{"compound": "Pa-3 ZnSe2(100) on P42/mnm GeO2(100)", "method": "r2SCAN+rVV10", "work of separation W_sep [J/m2]": 0.48, "shortest film–substrate distance [Å]": 2.11, "interface dipole [eV]": -1.10}
{"compound": "GaAs(110)/Na2HgO2(110) junction", "method": "r2SCAN+rVV10", "work of separation W_sep [J/m2]": 0.60, "shortest film–substrate distance [Å]": 1.86, "interface dipole [eV]": 2.14}